LaY3Sb3Bi (Immm)
functional: DFT-PBEsol
alloy formation enthalpy from the I4/mmm parent compounds La4Sb3Bi and Y4Sb3Bi: 20.24 meV per atom